Calculated properties

formula & space group & theory & shear modulus [GPa] & Young modulus [GPa] \\
\hline
HfLuN₂ & I4₁/amd, no. 141 & r²SCAN & 179 & 429 \\
HfN₄ScTi₂ & R3̄m, no. 166 & r²SCAN & 183 & 447 \\
F₁₆Nb₆OSr₂ & I4/m, no. 87 & r²SCAN & 12 & 32 \\
BeF₄Mg & Cmcm, no. 63 & r²SCAN & 41 & 100 \\
C₃Ca₂ & C2/m, no. 12 & r²SCAN & 45 & 114 \\
CdV2O4(OH)2 & Pnma & r²SCAN & 42 & 108 \\
GaPSi₆ & R3m, no. 160 & r²SCAN & 65 & 157 \\
ordered RuGe₀.₅Si₀.₅ & Fm3̄m, no. 225 & r²SCAN & 98 & 261 \\
BiNaO₃ & P1̄, no. 2 & r2SCAN+rVV10 & 28 & 74 \\
Au₄Mn₅Rh₄Sn & P4/nmm, no. 129 & r²SCAN & 57 & 153 \\
Cs₃F₇Ti & P4/mbm, no. 127 & r2SCAN+rVV10 & 12 & 32 \\
B₆O₁₂U & R3̄, no. 148 & r2SCAN+rVV10 & 24 & 63 \\
Ir₈K₂₄O₃₃ & Fmm2, no. 42 & r²SCAN & 20 & 51 \\
CrInNbO₇ & P1̄, no. 2 & r2SCAN+rVV10 & 19 & 48 \\
B₂Cd₂Rh₅Si & Pmc2₁, no. 26 & r²SCAN & 68 & 182 \\
AsN₂Zr₂ & P3̄m1, no. 164 & r²SCAN & 49 & 132 \\
AuBa₃Cu₃Si₂ & P6̄2m, no. 189 & r²SCAN & 21 & 56 \\
spinel LiTi2O4 & Fd-3m & r²SCAN & 74 & 189 \\
Ag₅BiCs₁₂CuTa₅Te₂₄ & F222, no. 22 & r2SCAN+rVV10 & 5 & 14 \\
Co4AlSi3 & R3 & r²SCAN & 130 & 325 \\
B₁₂C₂Zn & Imma, no. 74 & r²SCAN & 189 & 448 \\
KMo₁₀S₂₆Ti₃ & Pm, no. 6 & r²SCAN & 16 & 39 \\
InGa3Te4 & R3m & r2SCAN+rVV10 & 16 & 39 \\
Li₆O₇Pb₂ & P1̄, no. 2 & r²SCAN & 30 & 77 \\
AlCa₈Ga₁₅O₃₂ & Pm, no. 6 & r²SCAN & 104 & 264 \\
Au₂O₇Sr₅ & C2/m, no. 12 & r²SCAN & 40 & 105 \\
F₆GeYb & R3̄, no. 148 & r²SCAN & 17 & 33 \\
Cu₂GeO₃ & P6₃/m, no. 176 & r²SCAN & 13 & 37 \\
BHgSc & R3̄m, no. 166 & r²SCAN & 41 & 108 \\
La2PdGa & P21/m & r²SCAN & 19 & 51 \\
Dy2W3O12 & R-3c & r²SCAN & 15 & 41 \\
Ga₇Na₃Pt₄ & Immm, no. 71 & r²SCAN & 32 & 81 \\